Simulation summary

At the DFT (r2SCAN) level, Hg4ZnSeTe4 (I-4m2) (+1% (001) biaxial strain) shows an out-of-plane strain ε⊥ for the (001) orientation of -1.359 %.
According to DFT (LDA), Ba4TiRuO8 (Cmmm) (-1% uniaxial deformation along [010]) has a magnetic moment per atom of 0.1 μB/atom.